First-principles data

[r2SCAN] Pt (No. 225), Pt-site Ta at the (111) ISF (remark: this method missed its lab check): change in the fault energy per 1% of sites (estimated for a dilute random solution) = -8.0 mJ/m²
[r2SCAN+rVV10] bare a-InGaZnO4, reaction H2 → H* + H* (dissociative adsorption), cell area 1.16 nm² (remark: one patch of a glass that a learned potential made): H-O distance at the transition state (a bond that the reaction forms) = 1.45 Å, H-Zn distance at the transition state (a bond that the reaction forms) = 1.78 Å, H-H distance at the transition state (a bond that the reaction breaks) = 0.90 Å, lower bound on the transition state's imaginary frequency = 522 cm-1
[scalar-relativistic LDA] an isolated pair of neutral Fe and Ge atoms, lowest electronic state found, relative to the separate atoms (remark: not checked against measurements): interaction energy (0.6 Å apart) = 707.8 eV, interaction energy (0.7 Å apart) = 421.1 eV, interaction energy (0.8 Å apart) = 254.9 eV, interaction energy (0.9 Å apart) = 154.0 eV, interaction energy (1 Å apart) = 92.90 eV, interaction energy (1.1 Å apart) = 55.63 eV
[one-shot HSE06 on r2SCAN+rVV10 orbitals and geometries] unsupported 8-cation-layer (011) slab cleaved from ferroelectric o-ZrO2 (Pca21), c as the polar axis, biaxial strain of +3%, OH⁻/H⁺ adsorbed on the positive/negative polar surfaces, 1 each per 40 Å² (remark: not checked against measurements): energy of the equally strained crystal that it was cut from relative to the bulk monoclinic (P21/c) phase without strain = 125.2 meV per cation